| Crystal | Space group | System | Theory | Remark | Result |
|---|---|---|---|---|---|
| cubic rocksalt (B1) AlN with magnesium and tungsten substituting 37.5% and 12.5% of the cations, respectively | - | no applied stress, one SQS realization with cell contents Al24Mg18W6N48 | r2SCAN | the same calculation in r2SCAN+rVV10 missed its lab check | relative energy with respect to the wurtzite phase 8.3 meV per formula unit |
| Pca21 ZrO2 with S replacing 1.56% of the anions | - | supercell of Zr32O63S, σ_ij = 0 for all components | r2SCAN | not checked against measurements | mean high-frequency relative permittivity 5.15 |
| monoclinic ZrO2 | P2_1/c, no. 14 | complex of Si incorporated on the Zr sublattice and C incorporated on the O sublattice, charge -1, spin 1/2, on the O site with 4 Zr at a mean 2.21 Å, about C1 symmetry, nucleus: O with 3 Zr at 2.07 to 2.13 Å, 2.58 Å from the atom with the most spin | r2SCAN on HSE06 geometries | this charge is never the stable one; in a test radical the isotropic part was over 25% off the all-electron value | a_iso(¹⁷O) -30.5 MHz; anisotropic ¹⁷O hyperfine coupling constant b (A∥ = a + 2b) -11.8 MHz |
| elementary step CH3CH2OH* ⟶ CH3CHOH* + H* on a Ru(0001) surface precovered with 4-isopropyltoluene at 0.6 nm⁻² | - | 1.59 nm² cell, cymene: p-cymene | optB88-vdW//rev-vdW-DF2 | the same calculation in rev-vdW-DF2 missed its lab check on clean surfaces' barriers; the clean surface's cell may differ in width | E_TS(covered) − E_TS(clean), both relative to the gas phase 0.07 eV |
| cubic TiN | Fm-3m, no. 225 | Co substituting for Ti at the cation-centred (111) coherent twin boundary | r2SCAN | not checked against measurements | E_seg at the site nearest the fault plane, negative for binding 0.484 eV; ΔE_seg (most favorable site near the fault, negative = segregation favored) 0.055 eV; change in fault energy per 1% of sites, estimated for a dilute random solid solution 11.5 mJ/m² |
| H* elimination from adsorbed Ni(iPr-amd)2 to give Ni(CH3CH(CH2)NC(CH3)NCH(CH3)CH3)(iPr-amd)* on Al/Ni-terminated NiAl(110) precovered with 2.4 CH3/nm² | - | 1.64 nm² cell, iPr-amd: N,N'-diisopropylacetamidinate | harmonic transition-state theory on optB88-vdW//rev-vdW-DF2 | the same calculation in rev-vdW-DF2 missed its lab check on clean surfaces' barriers; any barrier to entering the layer is left out; DFT didn't follow the whole path; may be too fast, as any rise to the separated fragments isn't counted | decadic logarithm of the reactive sticking coefficient at 300 °C in the absence of blocking by the layer 0.0 |
| reaction NiCp(NO)* → Ni(Cp)* + NO* on Ni/Si-terminated NiSi(111) precovered with 2.6 N(CH3)2 per nm² | - | in-plane cell area 1.16 nm² | RPBE//rev-vdW-DF2 | the layer rearranges into a higher form than its reference, and a lower one may exist | transition-state level on the energy profile, with the gas-phase reactant as zero 0.88 eV; E_TS(covered) − E_TS(clean), both relative to the gas phase 1.90 eV |
| diamond cubic Si | - | complex of Li in an interstitial position and a substitutional Pt dopant, charge 0, spin 1/2, about C1 symmetry, nucleus: Si with 4 Si at 2.35 to 2.36 Å, 3.86 Å from the atom with the most spin, mean of 2 alike | DD-PBE0 on HSE06 geometries | the ground state is unsure | Voronoi spin population of the atom 0.033 electrons |
| the reaction SiH3Cl* → SiH3* + Cl* on Si-terminated C54-TiSi2(111) precovered with 5.9 I per nm² | - | 1.36 nm² cell | RPBE//rev-vdW-DF2 | the layer has a lower arrangement that the search missed; the surface itself rearranges; the path may rise further; only an estimate, as no saddle converged | transition-state level on the energy profile, with the gas-phase reactant as zero 1.47 eV |
| monoclinic HfO2 | P2_1/c, no. 14 | complex of F in an interstitial position and Ba incorporated on the Hf sublattice, lowest-energy configuration for each charge state | r2SCAN | not checked against measurements | lowest of the three principal elastic dipole components, charge -3, Fermi level pinned to the VBM (positive = lattice dilation) 27.7 eV; intermediate principal component of the defect elastic dipole in charge state -3, Fermi energy at the valence-band maximum, positive for a defect that expands the host 30.4 eV; largest elastic dipole eigenvalue at charge -3, Fermi energy at the valence-band maximum (positive if the lattice expands) 41.4 eV |
| B_Ni in a-Ni50Zr50 | - | averaged over sites | RPBE on r2SCAN geometries | the same calculation in r2SCAN missed its lab check; a learned potential made the glass; only 2 sites gave a value; sites were chosen for an easy hop of the host's atom | Q − Q_self for the vacancy hop, with Ni as the self-diffusing atom (barrier difference less binding) 0.53 eV |
| elementary step MoO2Br2* → MoO2Br* + Br* on CH3-covered Mo(321) with 7.2 preadsorbed CH3 per nm² | - | in-plane cell area 1.11 nm² | harmonic transition-state theory on RPBE//rev-vdW-DF2 | the layer rearranges into a higher form than its reference, and a lower one may exist; the search may have missed a lower arrangement of the layer; may be too fast, as any rise to the separated fragments isn't counted; further bonds break past the saddle | log10 of the forward rate constant in s⁻¹ at 200 °C 5.9; log10 of the forward rate constant in s⁻¹ at 300 °C 7.1; log10 of the forward rate constant in s⁻¹ at 400 °C 8.0; decadic logarithm of the reactive sticking coefficient at 300 °C in the absence of blocking by the layer -5.6 |
| Ni interstitial in a-SnO2 | - | charge q = +2, E_F − E_VBM = E_g/2, mean of the per-cell minimum-energy sites | r2SCAN | not checked against measurements; a learned potential made the glass; charge or spin leaves the guest in some cells | heat of solution relative to bulk Ni -3.06 eV; solution energy relative to an isolated Ni atom -7.65 eV |
| magnesium- and tungsten-doped TiO2 anatase (1 Mg and 1 W in place of titanium in 16 formula units) | - | lowest-energy atomic arrangement found, Pmm2 after optimization at zero stress, referred to ideal anatase axes a ≤ b | PBEsol | not checked against measurements | unit-cell edge length a 3.780 angstrom; length of lattice vector b 3.784 angstrom; lattice parameter c 9.588 angstrom; V/f.u. 34.29 Å^3 |
| interstitial H in amorphous In-Ge oxide (In:Ge = 5:1) | - | mean over sites | HSE06 (relaxed in HSE06) + transition-state theory with r2SCAN prefactors | a learned potential made the glass; not checked against measurements | log₁₀ Γ (Γ in s⁻¹), minimum-barrier O-to-O proton hop, charge +1, T = 100 °C 5.8; log₁₀ Γ (Γ in s⁻¹), minimum-barrier O-to-O proton hop, charge +1, T = 250 °C 7.7 |
| HfF4(100) | - | ligand transfer F* + HI → I* + HF, which hands I to a top Hf atom (originally bonded to 6 F), 1.52 nm² cell | r2SCAN+rVV10 | - | new I–Hf bond length in the product 2.68 angstrom |
| amorphous indium-zinc oxide (1:2 In:Zn) | - | O atom (bonded to 2 In and 2 Zn; 3.01 Å from the defect) at an O vacancy (charge 0; the missing O was bonded to 1 In and 3 Zn; nearest metals Zn at 1.7 Å, Zn at 1.8 Å, In at 2.2 Å, Zn at 2.7 Å and In at 3.0 Å) | r2SCAN | not checked against measurements; a learned potential made the glass; it may ionize in a larger cell; includes a lasting rearrangement of the glass; with the core hole its sign may differ | initial-state O 1s core-level shift (CLS) from the mean O binding energy in the defect-free film 0.08 eV; O 1s binding energy shift without final-state effects, relative to the same atom in the absence of the defect -0.33 eV |
| free-standing Hf0.5Zr0.5O2 slab (parent phase: polar orthorhombic Pca21, orientation: (010), cation layers: 6) | - | polar axis c, Hf and Zr in alternate planes, 2×1 cell, bare, doped with 1 Ge for Hf per 53 Å² cell, dopants in the middle layers | r2SCAN+rVV10 | not checked against measurements | energy of solution of germanium from rutile GeO2, forming monoclinic HfO2 0.336 eV per Ge; magnitude of the change in the vacuum-level step ΔE_vac due to doping 0.24 eV |
| CuAl2 | I4/mcm | randomly placed Nb atoms on Al sites, 6.2 per 100 lattice sites, or 9% of the Al sites | PBEsol | - | typical d_NN(Nb–Nb) 3.99 angstrom; typical d_NN(Nb→Cu) 2.70 angstrom; typical d_NN(Nb→Al) 2.68 angstrom; typical d_NN(Cu–Cu) 2.40 angstrom; typical d_NN(Cu→Al) 2.49 angstrom; typical d_NN(Al–Al) 2.71 angstrom |
| aqueous oxidation of the SiF-Si back bond at a corner site of an H-capped Si10 cluster modelling silicon (111), by H2O2 with HCl | - | 3 extra waters included explicitly, relative to the preassociated etchant at 1 M, multistep oxidation path | LC-ωPBE-D3(BJ)/SMD//B3LYP-D4 | this method missed its lab check; in ωB97M-V/SMD it lies below a neighboring minimum, so is no barrier from that side | first transition-state free energy with respect to infinitely separated reactants (silicon–oxygen bond formation and hydrogen transfer, 25 °C) 95.9 kJ/mol |
| cubic Y2O3 | Ia-3, no. 206 | complex of the O self-interstitial and H in an interstitial position, charge 0, spin 1/2, about C1 symmetry, nucleus: O with 4 Y at 2.25 to 2.30 Å, 2.77 Å from the atom with the most spin | HSE06 | this charge is never the stable one | a_iso(¹⁷O) -6.88 MHz; anisotropic ¹⁷O hyperfine coupling constant b (A∥ = a + 2b) -5.62 MHz; e²qQ/h for ¹⁷O -0.82 MHz; asymmetry parameter η 0.33; Voronoi spin population of the atom 0.031 electrons; net s-electron spin within the atom's projector augmented-wave sphere 0.001 electrons |
| ordinary bond between two As atoms in the near-interface region of Al2O3 on (001)-oriented, As-terminated GaAs | - | 1.0 Å into the GaAs from interface 1, the upper As-terminated (001) face of GaAs against Al2O3, total charge +1, reaction: among the atoms of As-H-As, a step that breaks As-As and As-H and forms As-As and As-H | HISS | one path at one site in one model; a more direct path may be much lower; a lower spin state wasn't relaxed; not checked against measurements | E_a,fwd 1.12 eV; E_TS − E_FS 1.42 eV |
| SnSSe (Se-Sn-S from the bottom) on ZrSe2 bilayer as its top layer slides from the AbC AcB into the AbC BaC stacking | - | stacking written from the bottom layer up, anion sites capitalized, lattice mismatch fully accommodated by strain | rev-vdW-DF2 | not checked against measurements | lattice constant 3.763 angstrom; change in the electrostatic potential discontinuity, top-side minus bottom-side vacuum -138.8 mV; magnitude of ΔP_2D/2 on switching (out-of-plane dipole per unit area) 0.614 pC/m |
| gas-phase reaction Ti(OH)3Br + H2O → Ti(OH)4 + HBr | - | - | ωB97X-D3(BJ) | - | singlet TS entropy relative to isolated reactants (T = 298 K, p = 1 bar) -152.7 J/(mol K); zero-point energy correction to the activation enthalpy from separated reactants (singlet pathway) -4.2 kJ/mol |
| α-cristobalite SiO2(101) surface with 4.9 single silanol groups per nm² | - | N atom (in C8H24N4O3Ta; bonded to 2 C and Ta; accepting an H bond from O; N-C 1.46 Å, N-Ta 1.99 Å) of the adsorbed product of the step O-Ta(NMe2)4* + O3 → O-Ta(NMe2)3(NMeCH2-OOOH)* (earlier: Ta(NMe2)5 binds at O-H and loses NMe2 as HNMe2), surface concentration Γ = 0.61 nm⁻² | PBEsol ΔSCF on r2SCAN+rVV10 geometries | its lab check passed, but had no case like this; the product may have lower forms | N 1s core ionization energy (relative to the vacuum level of the surface with no adsorbate, calibrated using one experimental peak) 404.24 eV |
| splitting of the Si–O linkage of Si(OH)3-OSi(NH2)3 (a molecular model of silicon oxynitride) by the F⁻ anion in aqueous media | - | 3 extra explicit H2O, [etchant] = 1 M, associative pathway | ωB97M-V/C-PCM//B3LYP-D4 | this method missed its lab check | free energy of activation ΔG_act (25 °C, max. rise from reactants or any prior minimum) 58.5 kJ/mol; log10 of the Eyring rate constant per bond (s⁻¹) at 25 °C and 1 M etchant 2.6 |
| a bilayer of PtSSe (Se-Pt-S from the bottom) on GaS in AbbA CbA stacking | - | sites lettered from the bottom, anions in capitals, strained to a common lattice | HSE06 on r2SCAN+rVV10 geometries | not checked against measurements | calculated band gap 2.29 eV |
| zinc-blende InSb | F-43m, no. 216 | Ag in an interstitial position, dopant-favourable growth limit, μ_Ag − μ_Ag(elemental) = 0 eV | r2SCAN+rVV10 with HSE06 band edges | an unsure finite-size correction; a lower state may be missing; not checked against measurements | formation energy (charge +1, Fermi level at VBM) 0.58 eV; defect formation energy with E_F halfway between the VBM and CBM 0.76 eV |
| amorphous phase of In-Ga-Zn-O with 5:1:6 cation stoichiometry | - | O atom (bonded to 2 In and 2 Zn; 3.04 Å from the defect) at an O vacancy (charge +2; the missing O was bonded to 4 Zn; nearest metals Zn at 2.5 Å, Zn at 2.6 Å, Zn at 2.6 Å, Zn at 2.9 Å and Zn at 3.0 Å) | r2SCAN | not checked against measurements; a learned potential made the glass; without the cell's charged background, about 0.2 eV higher per unit of positive charge; with the core hole its sign may differ | initial-state O 1s core-level shift (CLS) from the mean O binding energy in the defect-free film 0.12 eV; O 1s binding energy shift without final-state effects, relative to the same atom in the absence of the defect 0.20 eV |
| amorphous gallium-zinc oxide (2:1 Ga:Zn) | - | 48 Ga atoms, defect-free quenched configuration #4 | HSE06 on r2SCAN geometries | such values missed their lab check; a learned potential made the glass | all-site mean magnitude of C_Q (eQV_zz/h) for ⁷¹Ga 17.3 MHz; average magnitude of C_Q(⁷¹Ga) for the 39 Ga atoms bonded to 4 O 18.2 MHz; average magnitude of C_Q(⁷¹Ga) for the 9 Ga atoms bonded to 5 O 13.2 MHz |
| gas-phase abstraction Mo((CH3)3CN)2Cl2 + CH3 → Mo((CH3)3CN)2Cl + CH3Cl | - | - | transition-state theory with Eckart tunneling on ωB97M-V//ωB97X-D3(BJ) | not checked against measurements | log10 k at 100 °C (high-pressure limit, k in cm³ molecule⁻¹ s⁻¹) -25.2; log10 k at 200 °C (high-pressure limit, k in cm³ molecule⁻¹ s⁻¹) -22.6; log10 k at 300 °C (high-pressure limit, k in cm³ molecule⁻¹ s⁻¹) -20.9; log10 k at 400 °C (high-pressure limit, k in cm³ molecule⁻¹ s⁻¹) -19.7 |
| MgF2(110) facet | - | ligand transfer F* + HCOOH → HCOO* + HF, which hands HCOO to a top Mg atom (originally bonded to 5 F), surface area of 1.58 nm² per cell | transition-state theory on RPBE//r2SCAN+rVV10 | r2SCAN+rVV10 missed its lab check on barriers; a lower path may exist | log10 r (r in s⁻¹ per free site) from the gas phase at 1 Torr, 350 °C -4.1; log10 of the rate constant (s⁻¹) from the adsorbed state at 150 °C -4.3; log10 of the rate constant (s⁻¹) from the adsorbed state at 250 °C -1.1; log10 of the rate constant (s⁻¹) from the adsorbed state at 350 °C 1.1 |